Calculated properties

half-Heusler ZnNiSb, (111) top surface, current in that plane and perpendicular to [10-1], single crystal with fully diffuse surfaces | r²SCAN + a Boltzmann size-effect model (remark: not checked against measurements; its bulk resistivity comes from a calculation that missed its lab check) | 295 K resistivity of a square nanowire, 5 nm × 5 nm cross-section 27.2 uOhm cm | 295 K resistivity of a square nanowire, 10 nm × 10 nm cross-section 17.3 uOhm cm | 295 K resistivity of a square nanowire, 20 nm × 20 nm cross-section 12.3 uOhm cm
the gas-phase protolysis MoCl5 + CH3OH → Mo(CH3O)Cl4 + HCl | r²SCAN-D4//ωB97X-D3(BJ) (remark: the same calculation in ωB97M-V missed its lab check on transition metals' reaction enthalpies) | reaction enthalpy ΔHr (298 K) -40.9 kJ mol⁻¹
dissociation of adsorbed RuH(PF₃) into Ru(PF₃)* and H* on Al-terminated RuAl(100) | RPBE//rev-vdW-DF2 | activation energy from the adsorbed reactant 0.77 eV
isolated neutral Be–Y atom pair, lowest electronic state found, relative to the separate atoms | scalar-relativistic MP2 (remark: not checked against measurements; less sure, as one determinant describes the pair poorly) | two-body interaction energy at 1.3 Å separation 12.12 eV | two-body interaction energy at 1.4 Å separation 8.791 eV | two-body interaction energy at 1.5 Å separation 6.610 eV | two-body interaction energy at 1.6 Å separation 5.127 eV | two-body interaction energy at 1.8 Å separation 2.752 eV
o-HfO₂ (Pca2₁, polar) with 3.12% of O sites vacant and uncompensated, (111) film at 0% biaxial strain, Hf32O62 cell | r²SCAN+rVV10 | mean Hf charge state from Bader partitioning, positive for electron loss 2.65 e | mean O charge state from Bader partitioning, positive for electron loss -1.37 e
Cu (copper) (space group No. 225), in compression along [110], other stresses relaxed | r²SCAN | Cu–Cu bond length (most elongated bond, 0% compressive strain) 2.527 Å | Cu–Cu bond length (most elongated bond, 0.8% compressive strain) 2.529 Å | Cu–Cu bond length (most elongated bond, 2% compressive strain) 2.533 Å | Cu–Cu bond length (most elongated bond, 4% compressive strain) 2.538 Å | Cu–Cu bond length (most elongated bond, 6% compressive strain) 2.544 Å
amorphous mixed oxide of indium, gallium and zinc in the atomic proportions 1:1:2, O atom (bonded to 3 In and 1 Zn; 3.38 Å from the defect) at interstitial H (charge -1; as a hydroxyl; nearest metals Ga at 2.3 Å, Zn at 2.4 Å, Zn at 2.5 Å, Ga at 2.6 Å and In at 2.8 Å) | LAK on r²SCAN geometries (remark: such values missed their lab check; a learned potential made the glass; metals trap two of the electrons, and in HSE06 such forms are almost never as stable as charge +1; includes a lasting rearrangement of the glass) | C_Q(¹⁷O) -1.46 MHz
ordered Hf₀.₅Zr₀.₅O₂ (space group No. 7), interstitial Na diffusion, an ordered alloy, path: the lowest for long-range travel along one line, charge +1 | r²SCAN (remark: not checked against measurements) | migration barrier 2.21 eV
amorphous InGaO_x (In/Ga = 2/1), In atom (bonded to 6 O at 2.10 to 2.43 Å) (the lower in coupling of 2 such), defect-free, quenched sample 1 | LAK on r²SCAN geometries (remark: such values missed their lab check, which had only other elements; a learned potential made the glass) | ¹¹⁵In quadrupolar coupling constant C_Q -262 MHz
isolated neutral F–Ar atom pair, lowest electronic state found, relative to the separate atoms | scalar-relativistic ωB97M-V (remark: not checked against measurements) | two-body interaction energy at 2.4 Å separation 0.012 eV
bare Ru(0001), surface Ru atom (bonded to 9 Ru, and to 2 C and Ru of the adsorbate; level with the adsorbate-free surface's top heavy atom) beside the adsorbed product of the step Ru(dmbd)(CO)3 → Ru(dmbd)(CO)2* + CO* (dmbd = 2,3-dimethylbutadiene), coverage 0.99 per nm² | r²SCAN ΔSCF on r²SCAN+rVV10 geometries (remark: its lab check passed, but had no case like this; the product may have lower forms) | binding energy Eb of the ruthenium 3d5/2 level with respect to the Fermi energy after calibration to one experimental line 279.80 eV | Ru 3d5/2 binding energy shift relative to the substrate peak -0.20 eV | initial-state contribution to the Ru 3d5/2 core-level shift relative to the substrate peak -0.21 eV | ΔBE_final(Ru 3d5/2) vs. substrate peak 0.01 eV
gaseous W(CO)3⁺, doublet, cation of: tricarbonyltungsten | ωB97X-D3(BJ) | Hirshfeld partial charge on tungsten 0.72 e | algebraically smallest Hirshfeld charge of an individual carbon monoxide ligand 0.07 e | Hirshfeld charge of the most positive CO ligand 0.11 e | Hirshfeld spin population on the W atom 0.73 | lowest integrated Hirshfeld spin density on a single carbonyl ligand 0.07 | maximum Hirshfeld spin on an individual carbonyl ligand 0.10
HfSiO₄ (hafnium silicate) (space group No. 141), Si–vacancy complex (Si_Hf–Vac_O), charge +2, Cs symmetry, local vibrational mode: the highest of 5, mostly of atoms other than the defect's Si, in a phonon gap | PBEsol at r²SCAN's lattice (remark: its lab check passed, but had no case like this) | harmonic wavenumber for a supercell of 96 lattice sites 809 1/cm
amorphous In-Ga-Zn oxide (In:Ga:Zn = 2:1:2), In atom (neighbours O at 2.04, 2.06, 2.16 and 2.27 Å; H at 1.80 Å; nearest metal Zn at 2.78 Å; 1.8 Å from the defect) at interstitial H (charge -1; as H on metal; nearest metals In at 1.8 Å, Zn at 1.8 Å, In at 3.0 Å, Zn at 3.1 Å and Zn at 3.2 Å) | LAK on r²SCAN geometries (remark: such values missed their lab check, which had only other elements; a learned potential made the glass; usually not the lowest form at this charge) | ¹¹⁵In quadrupolar coupling constant C_Q -184 MHz | asymmetry parameter of the nuclear quadrupole interaction 0.59
alpha-quartz silica (space group No. 154), N–Sn complex (N_O–Sn_Si), charge -1, C1 symmetry | HSE06 at r²SCAN's lattice | N–Si bond length at the defect 1.633 Å
the gas-phase dissociative ionization e⁻ + CF3CH2OH → CF3 + CH2OH⁺ + 2 e⁻, parent molecule: 2,2,2-trifluoroethanol | ωB97M-V//ωB97X-D3(BJ) | 0 K thermochemical limit for the reaction 11.59 eV